First-principles data

formula; system; theory; remark; favoured charge state with the Fermi level at the valence band edge of monoclinic HfO2 [e]; thermodynamically stable charge q with E_F at E_C of monoclinic HfO2 [e]
interstitial H near the monoclinic HfO2(001)/amorphous SiO2 interface; z = 1.6 Å into a-SiO2 (z = 0 at interface 1), nearest bonded atoms 1 O at q = +1 and 1 Si at q = -1; TASK; "one site in one model; shallow levels aren't counted; includes a wider rearrangement of the stack"; 1; -1